Calculated properties

With DD-PBE0 on HSE06 geometries, we obtain for the Ca-Al pair (Ca_Ga–Al_Ga) in wurtzite GaN (charge 0, spin 1/2, about C1 symmetry, nucleus: Ga with 4 N at 1.92 to 1.98 Å, 1.98 Å from the atom with the most spin) (remark: the isotropic part lacks core polarization) an isotropic ⁶⁹Ga hyperfine coupling a of -81.0 MHz and an axial ⁶⁹Ga hyperfine coupling b (A∥ = a + 2b) of -1.94 MHz.

With DFT-HSE06, we obtain for Re replacing Ga in β-Ga2O3 (space group C2/m) (charge +2, spin 1, on the Ga site with 6 O at a mean 2.00 Å, about C1 symmetry, nucleus: Ga with 4 O at 1.81 to 1.90 Å, 3.42 Å from the atom with the most spin) (remark: the isotropic part lacks core polarization) an isotropic ⁶⁹Ga hyperfine coupling a of 16.6 MHz and an axial ⁶⁹Ga hyperfine coupling b (A∥ = a + 2b) of 1.65 MHz.